Computed values

| crystal | case | functional | remark | initial-state In 1s binding-energy shift (relative to its element's mean in the defect-free film) [eV] | initial-state In 1s binding-energy shift (relative to the same atom without the defect) [eV] |
|---|---|---|---|---|---|
| amorphous indium zinc oxide with an atomic In:Zn ratio of 2:1 | In atom (neighbours O at 2.01, 2.12, 2.34, 2.46 and 2.57 Å; H at 1.73 Å; nearest metal Zn at 3.09 Å; 1.73 Å from the defect) at interstitial H (charge -1; as H on metal; nearest metals In at 1.7 Å, Zn at 1.8 Å, In at 2.1 Å, In at 3.3 Å and In at 3.4 Å) | r2SCAN | not checked against measurements; a learned potential made the glass; usually not the lowest form at this charge; without the cell's charged background, about 0.2 eV higher per unit of positive charge; with the core hole its sign may differ | 0.12 | -0.26 |